Simulation summary

bare tungsten(110), reaction HfCl4 → HfCl3* + Cl* at a full inhibitor layer of butanal (bound by butanal → C4H7O* + ½ H2; 4.0 per nm²), less one molecule per cell,, 1.48 nm² supercell, gas pressure 10 Pa | transition-state theory on r²SCAN+rVV10 (remark: not checked against measurements; with estimated vibrations) | log10(A / s⁻¹) for the reaction from the adsorbed state at 250 °C: 13.1 | log10 of the rate constant from the adsorbed state in s⁻¹ at 250 °C: 12.1
a-HfO2 with a surface OH coverage of 6.7 per nm², reaction [C2H3O2]* + Hf(MeCp)2Me(OMe) → Me* + [C2H3O2]Hf(MeCp)2(OMe)* (Hf(MeCp)2Me(OMe) = methoxo(methyl)bis(methylcyclopentadienyl)hafnium) at a full inhibitor layer of acetic acid (bound by AcOH + OH* → C2H3O2* + H2O; 6.7 per nm²), less one molecule per cell,, 1.19 nm² supercell, gas pressure 10 Pa | transition-state theory on r²SCAN+rVV10 (remark: not checked against measurements; one patch of a glass that a learned potential made; with estimated vibrations) | log10(A / s⁻¹) for the reaction from the adsorbed state at 250 °C: 10.8 | log10 of the rate constant from the adsorbed state in s⁻¹ at 250 °C: -5.9